Formula & Space group & Functional & Formation energy [eV/atom] \\
\hline
PtBi6Te2 & P-3m1 & r2SCAN+D4 & -0.09 \\
Os2GeSi & #4 & r²SCAN & -0.11 \\
Y5Sn2Se5 & #139 & r²SCAN & -1.75 \\
Tm5S7 & #12 & r2SCAN+rVV10 & -2.41 \\